Compound, Case, Theory, Remark, Result
"F-43m GaSb(110) on P-4m2 AlInAs2(100) [zincblende (110)], fit 3", -, r2SCAN+rVV10 with dielectric-dependent hybrid r2SCAN band edges, this method missed its lab check, valence offset (film less substrate) 0.92 eV; conduction offset (film less substrate) -0.10 eV
P-6c2 BaTiSi3O9 (11-20)/C2/c Ta2O5 (100) interface, -, r2SCAN+rVV10, -, work of separation 1.21 J/m²; shortest distance across 1.61 Å; interface dipole 1.32 eV
RhRu on amorphous Al2O3, -, r2SCAN with HSE06 band edges, a learned potential made the glass; doubtful, hole barrier 3.82 eV
C in place of Ge at the interface of NiGe(010) on Ge(001), 1.55×10¹⁴ per cm², DFT (r2SCAN), the Fermi level reaches a band edge; an idealized interface; this method failed its lab check, shift of the electron barrier (doped less clean) 0.00 eV
"the interface of CoSi2(111) on Si(111), type B", -, hybrid DFT (HSE06), an idealized interface; the same calculation in r2SCAN failed its lab check, electron barrier 0.71 eV; hole barrier 0.45 eV
C49-TiSi2 on AlGaAs2(110), -, r2SCAN with HSE06 band edges, this method failed a lab check: a barrier's change between two contacts on one III–V crystal; this method failed a lab check: a barrier's change between two nitrides or other such compounds on Si or Ge, electron barrier 0.64 eV; hole barrier 1.10 eV
P63/mmc V2AlC(10-10) on P4/nmm SrTiN2(001), -, r2SCAN+rVV10, -, shortest distance across 1.89 Å; interface dipole 2.96 eV
P4mm BaTiO3(110) on I4/mmm Ba2ZrO4(001), -, r2SCAN+rVV10, -, work of separation 0.71 J/m²; shortest distance across 2.53 Å; interface dipole 1.13 eV
F-43m NbFeSb (110)/P63/mmc AgCoO2 (10-10) interface, -, r2SCAN+rVV10, -, work of separation 1.81 J/m²; shortest distance across 1.86 Å; interface dipole -0.86 eV
PtSTe on Mo0.75W0.25S2, -, r2SCAN+rVV10 with HSE06 band edges, this method failed a lab check: barrier for holes, hole barrier from the lower sheet into the upper -1.092 eV
I41/amd GdVO4 (110)/Pna21 CdP2 (010) interface, -, r2SCAN+rVV10, -, work of separation 0.48 J/m²; shortest distance across 2.14 Å; interface dipole 0.52 eV
Mg in place of Ge or Si at the interface of Si on Si0.75Ge0.25(001), 1.66×10¹⁴ per cm², DFT (r2SCAN), the alloy is an ordered stand-in, "energy relative to the main interface site (in place of Si, in the first atomic layer of Si0.75Ge0.25) 0.08 eV; energy relative to the main interface site (in place of Si, in the interior of Si) 0.26 eV"